First-principles data

Q: What does WC give for KNaSe (P4/nmm) (remark: doubtful: it includes the strain energy of another functional's geometry)?
A: The formation energy is -1.21 eV per atom.

Task: estimate the PBEsol result for Ba2RuHgN (P4/mmm, no. 123).
Answer: volume 24.7 Å³ per atom

Q: What does HSE06 give for CrPt5 (Pm) (+2.4% uniaxial strain along [010], other dimensions held)?
A: The density of states within about 0.4 eV of the Fermi level is 0.610 states/eV per atom, the largest spin moment on one atom is 3.491 μB, the energy relative to the unstrained cell is 10.79 meV/atom and the uniaxial stress, positive in tension is 9.102 GPa.

Task: estimate the r2SCAN result for Ga2Al2NSb3 (P3m1, no. 156) (constrained to the Ga2Al2NAs3 lattice).
Answer: calculated band gap 0.00 eV